Simulation summary

[r2SCAN meta-GGA] Rh3 Sn1 (I4/mmm): E_f = -0.26 eV per atom
[MS0] Cl4 F2 Sr1 Zn2 (C2/m) (remark: doubtful: it includes the strain energy of another functional's geometry): E_f = -1.98 eV per atom
[r2SCAN meta-GGA] Mo1 O8 V2 (Cmm2): E_f = -2.29 eV per atom
[r2SCAN+SOC] Ag9 Au1 (P4/mmm): E_f = -0.02 eV per atom